rhombohedral molybdenum triboride (R-3m), Ga-for-B substitution ($\mathrm{Ga_{B}}$), 1 in 24 / DFT-PBEsol / density of states within about 0.4 eV of the Fermi level 0.139 states/eV per atom
trigonal VSn$_{3}$S$_{4}$Te$_{4}$ (P3m1), Sb-for-S substitution ($\mathrm{Sb_{S}}$) (site 4 of 4), 1 in 12 / BEEF-vdW (remark: doubtful: the cells may differ in a second way, such as a distortion that only some of them made, so their differences needn't come from the stated change) / density of states within about 0.4 eV of the Fermi level 0.636 states/eV per atom / spin polarisation near the Fermi level 21.47 % / net spin moment of the cell 3.794 μB / largest spin moment on one atom 1.475 μB
D019 Ti$_{3}$Sn (P6$_{3}$/mmc), Pt-for-Sn substitution ($\mathrm{Pt_{Sn}}$), 8.33% Pt / MS0 (remark: doubtful: the average over energy may be far from the value at the Fermi level itself, and can even change the other way) / density of states within about 0.4 eV of the Fermi level 1.089 states/eV per atom
Ta2W3 (Fmmm) / r2SCAN+SOC / density of states within about 0.4 eV of the Fermi level 0.564 states/eV per atom
trigonal TiCoGe (P31m), Mo-for-Ge substitution ($\mathrm{Mo_{Ge}}$) (next to 3 Co and 6 Ti), 1 in 9 / DFT-HSE06 / density of states within about 0.4 eV of the Fermi level 0.383 states/eV per atom / spin polarisation near the Fermi level 7.18 % / net spin moment of the cell 11.5 μB / largest spin moment on one atom 1.701 μB
hexagonal Pt$_{3}$In$_{2}$ (P6$_{3}$/mmc), Pd-for-Pt substitution ($\mathrm{Pd_{Pt}}$), 1 in 24 / DFT-r2SCAN (remark: doubtful) / density of states within about 0.4 eV of the Fermi level 0.207 states/eV per atom
orthorhombic MnFePt$_{2}$Ni$_{4}$ (Pmm2) / DFT-PBEsol / density of states within about 0.4 eV of the Fermi level 0.795 states/eV per atom / spin polarisation near the Fermi level -15.35 % / largest spin moment on one atom 3.459 μB
orthorhombic Pd$_{5}$In$_{2}$Ge (Pbam) / r2SCAN+SOC / density of states within about 0.4 eV of the Fermi level 0.344 states/eV per atom
rhombohedral MnRuFeAl (R3m), neutral Mn antisite on the Al site ($\mathrm{Mn_{Al}}$), 32-atom cell / DFT-r2SCAN / density of states within about 0.4 eV of the Fermi level 0.754 states/eV per atom / spin polarisation near the Fermi level -21.39 % / net spin moment of the cell 21.18 μB / largest spin moment on one atom 3.579 μB
ScIn (P4/mmm) / DFT-PBEsol / density of states within about 0.4 eV of the Fermi level 0.874 states/eV per atom
trigonal Co$_{2}$Cu$_{5}$Al$_{5}$ (P3m1) / DFT (LDA) / density of states within about 0.4 eV of the Fermi level 0.569 states/eV per atom / spin polarisation near the Fermi level -16.10 % / largest spin moment on one atom 0.706 μB
monoclinic Ba$_{8}$CuGa$_{2}$ (C2/m) / BEEF-vdW / density of states within about 0.4 eV of the Fermi level 1.087 states/eV per atom